Calculations on Be on In's site at the I1 stacking fault on (0001) in InN in P63mc (charge -1) with HSE06 on r2SCAN geometries (remark: not checked against measurements) yield a dopant segregation energy at the site closest to the fault plane, taken from the side of the polar fault with the lower dopant energy, negative values meaning segregation is favored of 0.116 eV and a minimum segregation energy over sites near the planar fault, for the side of the polar fault on which the defect has the lower energy, negative if bound to the fault of -0.002 eV.
With RPBE on rescaled rev-vdW-DF2 geometries, we obtain for a single Pt-for-Si substitution in the terminating Si plane of IrSi(011) (axes b < a < c) (remark: the same calculation in rev-vdW-DF2 missed its lab check on pure metals; reference state: a whole plane shifted sideways, so it may depend on the slab's size) an energy of segregation from the corresponding site 4.5 Å deep to this site (negative if favorable) of -1.05 eV.
With r2SCAN (VASP), we obtain for As_Ge at the ESF on the (111) plane in Ge in Fd-3m (charge +1) (remark: not checked against measurements) a segregation energy at the site closest to the fault plane (negative = bound) of -0.009 eV and a ΔE<sub>seg</sub> (most favorable site near the fault, negative = segregation favored) of -0.031 eV.
Calculations on substitutional Mg on the Al sublattice at an anti-phase boundary on (112) in RuAl in Pm-3m (with a shift of 1/2[11-1], after sliding sideways from the ideal structure) with PBEsol on r2SCAN geometries (remark: not checked against measurements) yield a segregation energy at the site closest to the fault plane (negative = bound) of -0.518 eV.
With RPBE on r2SCAN geometries, we obtain for bismuth replacing copper at the intrinsic stacking fault on the (111) plane in Cu in Fm-3m (remark: not checked against measurements) a segregation energy at the site closest to the fault plane (negative = bound) of -0.097 eV.
With r2SCAN meta-GGA, we obtain for Sn on Ga's site at the inversion domain boundary of the type IDB* on (10-10) in GaN in P63mc (charge +1) (remark: not checked against measurements) a segregation energy at the site closest to the fault plane (negative = bound) of 0.075 eV and a ΔE<sub>seg</sub> (most favorable site near the fault, negative = segregation favored) of -0.013 eV.
Calculations on interstitial Na at the antiphase boundary on (110) in InP in F-43m (after sliding sideways from the ideal structure, charge +1) with PBEsol on r2SCAN geometries (remark: not checked against measurements; the reference site may not be converged) yield a segregation energy at the lowest-energy site in the fault (negative = bound) of 0.128 eV and a ΔE<sub>seg</sub> (most favorable site near the fault, negative = segregation favored) of 0.073 eV.
With HSE06 on r2SCAN geometries, we obtain for Mg replacing Zn at the coherent twin interface with (111) twin plane in ZnSe in F-43m (a rotation twin, charge 0) (remark: not checked against measurements) a segregation energy at the site closest to the fault plane (negative = bound) of -0.009 eV and a ΔE<sub>seg</sub> (most favorable site near the fault, negative = segregation favored) of -0.013 eV.
Calculations on Na_i at the (10-10) IDB* in AlN in P6<sub>3</sub>mc (charge +1) with r2SCAN meta-GGA (remark: not checked against measurements) yield a segregation energy at the lowest-energy site in the fault (negative = bound) of -1.250 eV.
With HSE06 on r2SCAN geometries (VASP), we obtain for C on Si's site at the stacking fault (4,1) on (0001) in SiC in P63mc (4H polytype, Zhdanov numbers counted towards the Si face, charge 0) (remark: not checked against measurements) a segregation energy at the site closest to the fault plane (relative to the bulk cubic site, negative if bound) of 0.018 eV and a minimum segregation energy over sites near the fault (with respect to the cubic site in the bulk, negative for attraction) of -0.012 eV.
With PBEsol on r2SCAN geometries, we obtain for substitutional Pt on the Rh sublattice at an anti-phase boundary on (110) in RhAl in Pm-3m (with a shift of 1/2[1-11], after sliding sideways from the ideal structure) (remark: not checked against measurements) a segregation energy at the site closest to the fault plane (negative = bound) of -0.709 eV.
With BEEF-vdW on rescaled rev-vdW-DF2 geometries, we obtain for Si-terminated hexagonal MoSi<sub>2</sub>(10-11) with one Mo atom 2.4 Å below the surface replaced by B (B relaxes off the site) (remark: the same calculation in rev-vdW-DF2 missed its lab check on pure metals; metastable, as the impurity lies lower away from the site; reference state: metastable, as the impurity lies lower away from the site) an energy of segregation from the corresponding site 4.6 Å deep to this site (negative if favorable) of -0.85 eV.
With PBEsol on r2SCAN geometries, we obtain for Mg on Pt's site at the coherent twin boundary on (111) in Pt in Fm-3m (remark: not checked against measurements) a segregation energy at the site closest to the fault plane (negative = bound) of 0.005 eV and a ΔE<sub>seg</sub> (most favorable site near the fault, negative = segregation favored) of -0.050 eV.
With RPBE on rescaled rev-vdW-DF2 geometries, we obtain for Si in place of one Rh atom 0.5 Å below the Si-terminated MnP-type RhSi(011) surface (axes b < a < c, Si relaxes off the site) (remark: the same calculation in rev-vdW-DF2 missed its lab check on pure metals; reference state: a whole plane shifted sideways, so it may depend on the slab's size) an energy of segregation from the corresponding site 3.3 Å deep to this site (negative if favorable) of -0.44 eV.
Calculations on helium interstitial at an intrinsic-type stacking fault with (111) fault plane in GaP in F-43m (charge 0) with PBEsol on rescaled r2SCAN geometries (VASP) (remark: not checked against measurements) yield a segregation energy at the lowest-energy site in the fault (negative = bound) of -0.206 eV.
With RPBE on r2SCAN geometries, we obtain for Ag solute atom at an Zr lattice site near the I2 SF on (0001) of Zr in P6<sub>3</sub>/mmc (remark: not checked against measurements) a segregation energy at the site closest to the fault plane (negative = bound) of -0.052 eV and a ΔE<sub>seg</sub> (most favorable site near the fault, negative = segregation favored) of -0.132 eV.
Calculations on Ti on Sc's site at the superlattice intrinsic stacking fault on (111) in Al3Sc in Pm-3m (with a shift of 1/3[-1-12]) with r2SCAN meta-GGA (remark: not checked against measurements; the reference site may not be converged) yield a segregation energy at the site closest to the fault plane (negative = bound) of 0.056 eV, a ΔE<sub>seg</sub> (most favorable site near the fault, negative = segregation favored) of -0.006 eV and a change in fault energy per 1% of sites, estimated for a dilute random solid solution of 2.1 mJ/m².
Calculations on Ga replacing C at the coherent twin interface with (111) twin plane in C in Fd-3m (charge 0, with its carrier, as in a heavily doped crystal) with r2SCAN meta-GGA (remark: not checked against measurements) yield a segregation energy at the site closest to the fault plane (negative = bound) of -0.369 eV.
Calculations on Mo substituting for Ti at the unstable stacking fault for 1/2[1-10] slip on (110) in TiN in Fm-3m with RPBE on r2SCAN geometries (remark: not checked against measurements) yield a segregation energy at the site closest to the fault plane (negative = bound) of -0.349 eV.
Calculations on Sc substituting for Ru at the unstable stacking fault for 1/3[1-100] slip on (0001) in Ru in P6<sub>3</sub>/mmc with RPBE on r2SCAN geometries (remark: not checked against measurements; the reference site may not be converged) yield a segregation energy at the site closest to the fault plane (negative = bound) of -0.674 eV.
Calculations on Mo on Ti's site at the stacking fault on (001) in TiSi2 in Fddd (with a shift of 1/4[110], axes b < a < c) with RPBE on r2SCAN geometries (remark: not checked against measurements) yield a segregation energy at the site closest to the fault plane (negative = bound) of -0.071 eV.
With r2SCAN (VASP), we obtain for Li replacing Al at the coherent twin interface with (111) twin plane in Al in Fm-3m (remark: not checked against measurements) a segregation energy at the site closest to the fault plane (negative = bound) of 0.030 eV and a ΔE<sub>seg</sub> (most favorable site near the fault, negative = segregation favored) of -0.029 eV.
Calculations on Ru on Ni's site at the antiphase boundary on (110) in NiAl in Pm-3m (with a shift of 1/2[1-11], after sliding sideways from the ideal structure) with r2SCAN meta-GGA (remark: not checked against measurements) yield a segregation energy at the site closest to the fault plane (negative = bound) of 0.188 eV and a ΔE<sub>seg</sub> (most favorable site near the fault, negative = segregation favored) of -0.044 eV.
Calculations on Ti substituting for one Si atom at a depth of 0.4 Å in Sc-terminated ScSi(010) (axes c < a < b) with BEEF-vdW on rescaled rev-vdW-DF2 geometries (remark: the same calculation in rev-vdW-DF2 missed its lab check on pure metals; magnetic, but relaxed without spin; reference state: run without spin, though it may be magnetic) yield an energy of segregation from the corresponding site 5.4 Å deep to this site (negative if favorable) of -0.26 eV.
Calculations on Ti in place of one N atom in the top plane of the N-terminated ε-TaN(10-11) surface (Ti relaxes off the site) with RPBE on rescaled rev-vdW-DF2 geometries (remark: the same calculation in rev-vdW-DF2 missed its lab check on pure metals; magnetic, but relaxed without spin; reference state: metastable, as a structure with a displaced host atom lies over 1 eV lower) yield an energy of segregation from the corresponding site 4.8 Å deep to this site (negative if favorable) of -5.46 eV.
Calculations on Mn replacing B at the coherent twin interface with (111) twin plane in BAs in F-43m (a rotation twin, charge -1) with r2SCAN meta-GGA (remark: not checked against measurements) yield a dopant segregation energy at the site closest to the fault plane, taken from the side of the polar fault with the lower dopant energy, negative values meaning segregation is favored of -0.112 eV.
With PBEsol on r2SCAN geometries, we obtain for substitutional Sn on the Si site at a stacking fault on the (110) plane in WSi<sub>2</sub> in I4/mmm (with a shift of 1/4[1-11]) (remark: not checked against measurements) a segregation energy at the site closest to the fault plane (negative = bound) of 0.100 eV and a ΔE<sub>seg</sub> (most favorable site near the fault, negative = segregation favored) of -0.010 eV.
With r2SCAN+rVV10 on rescaled rev-vdW-DF2 geometries, we obtain for Ti(0001) with one top-layer Ti atom replaced by Sb (remark: the same calculation in rev-vdW-DF2 missed its lab check on pure metals; magnetic, but relaxed without spin; reference state: magnetic, but relaxed without spin) an energy of segregation from the corresponding site 4.5 Å deep to this site (negative if favorable) of -1.75 eV.
With PBEsol on rescaled r2SCAN geometries (VASP), we obtain for Zr replacing Si at the coherent twin interface with (111) twin plane in Si in Fd-3m (charge 0) (remark: not checked against measurements; a lower structure may be missing) a segregation energy at the site closest to the fault plane (negative = bound) of 0.312 eV and a ΔE<sub>seg</sub> (most favorable site near the fault, negative = segregation favored) of -0.577 eV.
With r2SCAN meta-GGA, we obtain for Fe replacing Zn at the coherent twin interface with (111) twin plane in ZnTe in F-43m (a rotation twin, charge +1) (remark: not checked against measurements) a dopant segregation energy at the site closest to the fault plane, taken from the side of the polar fault with the lower dopant energy, negative values meaning segregation is favored of -0.009 eV.
Calculations on S on W's site at the coherent twin boundary on (112) in W in Im-3m with PBEsol on r2SCAN geometries (remark: not checked against measurements; the reference site may not be converged; a lower structure may be missing) yield a segregation energy at the site closest to the fault plane (negative = bound) of -0.081 eV and a ΔE<sub>seg</sub> (most favorable site near the fault, negative = segregation favored) of -0.581 eV.
Calculations on Y replacing Ga at the coherent twin interface with (111) twin plane in GaAs in F-43m (a rotation twin, charge 0) with r2SCAN (VASP) (remark: not checked against measurements) yield a segregation energy at the site closest to the fault plane (negative = bound) of -0.078 eV, a ΔE<sub>seg</sub> (most favorable site near the fault, negative = segregation favored) of -0.123 eV and a change in the fault energy per 1% of sites (of the Ga sites, estimated for a dilute random solution) of -1.8 mJ/m².